Computed values

Within HSE06 ΔSCF on r²SCAN+rVV10 geometries, a surface Al atom (bonded to 5 O, and to N of the adsorbate; 1.9 Å below the adsorbate-free surface's top heavy atom) beside intact adsorbed MeNH2 on amorphous Al2O3 with 7.2 OH groups/nm² (coverage 0.90 per nm²) (remark: one small patch, and a learned potential made the glass; the surface is metastable, as it has a lower form; its calibration, in a metal, may not carry over) is found to have an Al 2p3/2 binding energy (referenced to the vacuum level of the adsorbate-free surface, calibrated to one measured line) of 79.71 eV. Within PBEsol ΔSCF on r²SCAN+rVV10 geometries, a surface Al atom (bonded to H and 3 N; 0.1 Å above the adsorbate-free surface's top heavy atom) beside reacted H2 (split into H (on N) and H (on Al)) on clean (10-10)-oriented AlN surface (coverage 1.08 per nm²) (remark: its lab check passed, but had no case like this; its calibration, in a metal, may not carry over; other products may be lower) is found to have an Al 2p3/2 binding energy (referenced to the vacuum level of the adsorbate-free surface, calibrated to one measured line) of 77.23 eV.